Calculated properties

amorphous form of InGaZnO4, In atom (bonded to 5 O; 3.19 Å from the defect) at an O vacancy (charge +2; the missing O was bonded to 2 In and 1 Ga; nearest metals In at 2.3 Å, In at 2.5 Å, Ga at 3.0 Å, In at 3.2 Å and Ga at 3.4 Å) | r²SCAN (remark: such values missed their lab check, which had only other elements; a learned potential made the glass) | ¹¹⁵In quadrupole coupling C_Q (eQV_zz/h) -225 MHz | quadrupole asymmetry parameter η 0.78